clean Rh(111), ordered monolayer of the carboxylic acid C13H10O2 (R-COOH → RCOO* + ½ H2, R = biphenyl-4-yl), areal density 3.22 nm⁻², 1-molecule supercell
functional: rev-vdW-DF2
average number of bonds to the surface: 2 per molecule
mean O_ads–Rh_surf bond length: 2.08 angstrom

bare Au(111), ordered monolayer of the sulfonic acid C6H6O3S (R-SO3H → RSO3* + ½ H2, R = phenyl), 3.43 molecules per nm², 1 per cell
functional: rev-vdW-DF2
remark: without the herringbone reconstruction
average number of bonds to the surface: 3 per molecule
mean O_ads–Au_surf bond length: 2.40 angstrom

bare GaN(10-10), ordered monolayer of the thiol C12H10S (R-SH → RS* + H*, R = biphenyl-4-yl, H* on a surface anion), 2.43 molecules per nm², 2 per cell
functional: rev-vdW-DF2
average number of bonds to the surface: 1.5 per molecule
mean S_ads–Ga_surf bond length: 2.29 angstrom
distance from the adsorbed molecule's C to the surface Ga it is bonded to: 2.35 angstrom

clean Ag(111), ordered monolayer of the thiol C6HF5S (R-SH → RS* + ½ H2, R = pentafluorophenyl), areal density 3.47 nm⁻², 2-molecule supercell
functional: rev-vdW-DF2
remark: without the metal adatoms that real thiolates bind
average number of bonds to the surface: 3 per molecule
mean S_ads–Ag_surf bond length: 2.65 angstrom

clean Al(111), ordered monolayer of the carboxylic acid C7H6O2 (R-COOH → RCOO* + ½ H2, R = phenyl), areal density 3.63 nm⁻², 1-molecule supercell
functional: rev-vdW-DF2
average number of bonds to the surface: 2 per molecule
mean O_ads–Al_surf bond length: 1.90 angstrom

bare rutile TiO2(110), ordered monolayer of the phosphonic acid C12H11O3P (R-PO(OH)2 → RPO3H* + H*, R = biphenyl-4-yl, H* on a surface anion), 5.23 molecules per nm², 2 per cell
functional: rev-vdW-DF2
remark: sensitive to the slab's thickness; not every molecule is bonded to the surface; protons moved, so the layer isn't quite the equation's product
average number of bonds to the surface: 1 per molecule
mean O_ads–Ti_surf bond length: 2.08 angstrom

bare (10-10) surface of AlN, ordered monolayer of the phosphonic acid C12H11O3P (R-PO(OH)2 → RPO3H* + H*, R = biphenyl-4-yl, H* on a surface anion), areal density 2.59 nm⁻², 2-molecule supercell
functional: rev-vdW-DF2
remark: protons moved, so the layer isn't quite the equation's product
average number of bonds to the surface: 2 per molecule
mean O_ads–Al_surf bond length: 1.75 angstrom

bare α-Al2O3(1-102), ordered monolayer of the sulfonic acid C6H6O3S (R-SO3H → RSO3* + H*, R = phenyl, H* on a surface anion), 4.11 molecules per nm², 2 per cell
functional: rev-vdW-DF2
average number of bonds to the surface: 2 per molecule
mean O_ads–Al_surf bond length: 1.92 angstrom